{"formula": "ordered Hf₀.₈Ti₀.₂Se₂", "sg": "C2/m", "case": "2D form, number of layers: 2", "xc": "DFT (LDA)", "ionization potential (IP) [eV]": 5.66}
{"formula": "cinnabar cadmium telluride (10-10) surface", "sg": "P3₁21", "case": "film thickness 5.2 Å", "xc": "DFT-PBEsol", "surface formation energy [J m-2]": 0.16}
{"formula": "InAlSb2", "sg": "P3m1", "case": "neutral In interstitial, 36-atom cell", "xc": "mBJ", "calculated largest gap near EF [eV]": 0.972, "calculated energy separation between the highest filled and lowest empty states [eV]": 0.000}
{"formula": "AgTaS₃", "sg": "Cmcm", "case": "Mo_Ta center, 1/6 substitution", "xc": "r²SCAN+rVV10", "remark": "doubtful: it includes the strain energy of another functional's geometry", "ΔE_sub [eV]": 2.09}
{"formula": "MgLaAuAl", "sg": "F-43m", "xc": "DFT-PBE", "unit cell dimension a [Å]": 7.194, "calculated density [g/cm3]": 6.907, "mean distance to the closest neighbouring atom [Å]": 3.115, "shortest nearest-neighbor distance [Å]": 3.115}
{"formula": "TaVN₂ (100) surface", "sg": "Imm2", "case": "film thickness 8.5 Å", "xc": "DFT-PBEsol", "electron work function [eV]": 4.33}
{"formula": "pyrite-type platinum dibismuthide", "xc": "r²SCAN+SOC", "DOS within ~0.4 eV of EF [states/eV per atom]": 0.329}
{"formula": "ZrO2", "sg": "Pnma", "case": "(010) surface, 3.4 Å film", "experimental value": "ZrO2 (monoclinic, P21/c): mean surface energy 3.4 J/m² (surface enthalpy, anhydrous surface, averaged over facets, calorimetry on nanoparticles)", "xc": "SevenNet-0 (machine-learned potential)", "surface formation energy [J m-2]": 0.77}
{"formula": "GeSn2Si3N8", "sg": "Pm", "xc": "DFT-PBEsol", "bulk modulus [GPa]": 171}
{"formula": "WMoC (001) surface", "sg": "P2₁/c", "case": "film thickness 6.0 Å", "xc": "PET-MAD-S 1.6 (machine-learned potential)", "surface formation energy [J m-2]": 3.29}
{"formula": "Ta₂NbSb", "sg": "Ama2", "xc": "MACE-MPA-0 (machine-learned potential)", "transverse wave speed cT in a polycrystalline solid [km/s]": 2.548, "Debye temperature derived from elastic moduli [K]": 321.8}
{"formula": "TiCoNiSi₆ (100) surface", "sg": "I4mm", "case": "film thickness 7.2 Å", "xc": "DFT (LDA)", "surface formation energy [J m-2]": 1.75}